First-principles data

## Al10WNb (space group P312, No. 149), +1.5% isotropic strain within the (0001) plane
DFT-PBEsol results
average volume per atom: 15.9 Å³ per atom

## Sn2Cu3Ag3 (space group Pmm2, No. 25)
DFT-PBEsol results
average volume per atom: 16.1 Å³ per atom